First-principles data

gas-phase ligand exchange Cu(iPr-amd) + Al(N(CH3)2)3 → Cu(N(CH3)2) + Al(N(CH3)2)2(iPr-amd), iPr-amd: N,N'-diisopropylacetamidinate; ωB97X-D3(BJ); Cu-N distance (new bond in the first product): 1.83 Å; Cu-N Mayer bond order (new bond in the first product): 0.94; Hirshfeld charge on the Cu in the first product: 0.36 e; Al-N distance (new bond in the second product): 1.94 Å; Al-N Mayer bond order (new bond in the second product): 1.38; Hirshfeld charge on the Al in the second product: 0.49 e
product complex of the gas-phase silylation Cu(dmap)2 + Si2H6 → Cu(SiH3)(dmap) + SiH3OCH(CH2N(CH3)2)(CH3), doublet; dmap: 1-dimethylamino-2-propoxide; ωB97X-D3(BJ); Cu-N distance (bond that the reaction breaks): 2.17 Å; Cu-N Mayer bond order (bond that the reaction breaks): 0.35; Si-Si distance (bond that the reaction breaks): 3.96 Å; Si-Si Mayer bond order (bond that the reaction breaks): 0.02; Cu-Si distance (bond that the reaction forms): 2.35 Å; Cu-Si Mayer bond order (bond that the reaction forms): 0.90